Calculated properties

Ni2V2O7 in P21/c was studied in r²SCAN+DMFT at 600 K, paramagnetic, where its largest instantaneous local moment along one axis by DMFT equals 1.89 μB, its paramagnet's largest lasting local moment along one axis by DMFT equals 1.83 μB and its gap of the paramagnet by DMFT equals 3.1 eV. Within r2SCAN, Al2Mn3Sc2B3 in C2/m, #12 is found to have a volume of 13.3 Å³ per atom.